Simulation summary

## Zr3Te2S2Br4 (space group P2/m)
HSE06 with spin-orbit coupling results
difference between the minimum direct gap and the fundamental gap (HSE06+SOC): 0.01 eV

## KLaTeS (space group R-3m)
HSE06 with spin-orbit coupling results
difference between the minimum direct gap and the fundamental gap (HSE06+SOC): 0.75 eV